DFT results

hexagonal HfC (hafnium carbide) [P6_3mc, hexagonal], B atom occupying a C lattice site (5-fold site), 1 in 16 | DFT (PBEsol) | calculated gap between filled and empty levels 0.000 eV
monoclinic NiCo4Si10 [C2/m, monoclinic], Ge atom occupying a Si lattice site (site 4 of 5), 1 in 30 | PET-OMat-S (machine-learned potential) | substitution energy 0.53 eV
tetragonal Ni4LuAs2 [P4_2/mnm, tetragonal], (001) face, 5.6 Å film | SevenNet-0 (machine-learned potential) | surface energy 1.46 J/m²
Cu8Sb3As [P4mm], neutral Cu vacancy (site 3 of 6), 24-atom cell | DFT (PBEsol) | density of states within about 0.4 eV of the Fermi level 0.326 states/eV per atom
tetragonal Al10Ni3Rh2 [P4/mmm, tetragonal], neutral Ni antisite on the Al site (next to 6 Al and 4 Ni), 30-atom cell, from the pure elements | DFT (PBEsol) | formation energy 0.46 eV
orthorhombic NiSi (nickel monosilicide) [Pmmn, orthorhombic], (010) face, 6.5 Å film | DFT (PBE) | density of states within about 0.2 eV of the Fermi level 0.344 states/eV per atom
MnHgSSe [P3m1], (11-20) surface, 4.1 Å film | DFT (PBEsol) | ionization potential 4.95 eV
Rb2CdI3Cl [Immm] | DFT (PBEsol) | volume 39.7 Å³ per atom
tetragonal Os2LuSi2 [I4/mmm, tetragonal], (100) face, 4.1 Å film | r2SCAN meta-GGA | work function 4.65 eV
Sc2InAl3N6 [P31m] | DFT (PBEsol) | bulk modulus 165 GPa
monoclinic Si7C [C2/m, monoclinic], neutral Si-site vacancy (site 1 of 7), 32-atom cell | DFT (PBEsol) | mean outward shift of the defect site's first shell of neighbours 0.076 Å | largest shift of a host atom 0.583 Å
trigonal Zn3CdO4 [P3m1, trigonal], Ga atom occupying a Zn lattice site (site 2 of 3), 1 in 12 | DFT (PBEsol) | lattice constant a 3.286 Å | lattice constant c 10.96 Å | mean distance from the doped site to its 4 nearest neighbours 1.895 Å | change in volume per atom 0.413 %
NiFe3I4Br4, atomically thin sheet | DFT (PBEsol) | net magnetic moment 1.17 μB per atom
tetragonal NiCoFe [I4mm, tetragonal] | PET-OMat-S (machine-learned potential) (remark: without LO-TO splitting) | highest zone-center phonon frequency 259 cm⁻¹
orthorhombic Al3GaAs4 [Amm2, orthorhombic], neutral Ga self-interstitial, 64-atom cell | r2SCAN+D3(BJ) | calculated widest gap near the Fermi level 1.308 eV | calculated gap between filled and empty levels 0.000 eV [experiment: undoped Ga0.25Al0.75As (alloy, F-43m): band gap = 2.0 eV (300 K, indirect, Schottky barrier photoresponse)]
trigonal ZnCd2MgO4 [P3m1, trigonal], (11-20) face, 6.8 Å film | DFT (PBEsol) | mean distance to the nearest neighbour 1.998 Å | distance between the film's outermost nuclei 5.633 Å | shortest distance between two atoms 1.877 Å
monoclinic MgSiO3 (magnesium metasilicate) [C2/m, monoclinic] | RPBE (remark: doubtful: it includes the strain energy of another functional's geometry) | formation energy -2.39 eV per atom [experiment: MgSiO3 (enstatite, Pbca): formation enthalpy = -1549 kJ/mol (298 K)]
orthorhombic InMgBa2Si2 [Pmm2, orthorhombic] | DFT (PBEsol) | calculated band gap 0.00 eV
trigonal SnSiC2 [P3m1, trigonal], neutral C self-interstitial, 36-atom cell | PBE0@PBE | calculated widest gap near the Fermi level 1.885 eV | calculated gap between filled and empty levels 1.885 eV | net spin moment of the cell 2 μB | largest spin moment on one atom 0.231 μB
marcasite-type osmium diphosphide [Pnnm, orthorhombic], (010) face, 14.7 Å film | DFT (PBEsol) | ionization potential 5.44 eV
B1 scandium nitride, (110) face, 9.5 Å film | DFT (PBEsol) | ionization potential 3.37 eV
CoNi2Si6 [P-3m1], (10-10) surface, 13.2 Å film | MACE-MPA-0 (machine-learned potential) | surface energy 1.43 J/m²
rhombohedral GaBNP [R3m, rhombohedral], (11-20) face, 4.8 Å film | PBE+D4 | electron affinity 4.75 eV
orthorhombic NiPdSi2 [Pmm2, orthorhombic], (110) face, 6.8 Å film | DFT-LDA | work function 5.05 eV
B33 NiZr | r2SCAN meta-GGA | density of states within about 0.2 eV of the Fermi level 0.574 states/eV per atom | mean Fermi velocity 3.513 10⁵ m/s
trigonal Al3CuPt [P3m1, trigonal], neutral Cu-site vacancy, 30-atom cell, from the pure elements | DFT (PBE) | formation energy 0.82 eV
NbSiC2 [P63mc], neutral O interstitial, 32-atom cell, from the pure elements | DFT (PBE) | formation energy -1.35 eV
monoclinic AlIn4As5 [Cm, monoclinic], neutral As-site vacancy (site 1 of 5), 30-atom cell, from the pure elements | DFT (PBE) | formation energy 3.20 eV
monoclinic W3MoZr2N6 [Cm, monoclinic] | DFT (PBEsol) | calculated band gap 0.00 eV
monoclinic AlScGaInO6 [Cm, monoclinic] | SCAN (remark: doubtful: it includes the strain energy of another functional's geometry) | energy of mixing from InGaAl2O6 and InGaSc2O6 in the Cm structure 5.250 meV/atom
β-germanium nitride | DFT (PBEsol) | volume 12.6 Å³ per atom
trigonal Si3C [P3m1, trigonal], neutral Si-site vacancy (site 8 of 9), 36-atom cell, C-rich | DFT-LDA (remark: doubtful: it includes the strain energy of another functional's geometry) | formation energy 0.20 eV